{"formula": "Bi2Si2Zr5", "sg": "Cmce, orthorhombic", "xc": "r²SCAN", "Bader partial charge averaged over Zr sites [e]": 1.25, "Bader partial charge averaged over Si sites [e]": -1.75, "Bader partial charge averaged over Bi sites [e]": -1.37}